{"formula": "La2Sc(10-10) surface", "sg": "R32, no. 155", "case": "3.6 Å film", "xc": "BEEF-vdW", "vacuum work function [eV]": 2.92}
{"formula": "Mg2HfGa5(1 0 0) surface", "sg": "I4/mmm, no. 139", "case": "10.0 Å film", "xc": "PBEsol", "vacuum work function [eV]": 3.97}
{"formula": "NbFeNi2", "sg": "I4/mmm, no. 139", "xc": "PBEsol", "V/N [Å3/atom]": 12.0}
{"formula": "HfPd3", "sg": "Pm-3m, no. 221", "case": "Ti_{Hf}, 1 in 8", "xc": "rMS-RPBEl", "remark": "doubtful", "spin polarisation in the vicinity of the Fermi level [%]": 35.19, "net spin magnetisation per cell [μB]": 0.713, "highest spin moment of any atom [μB]": 0.530}